{"compound": "ZnFeP₂O₇", "space_group": "P2₁/c, #14", "method": "r2SCAN+U", "volume [Å³ per atom]": 11.2}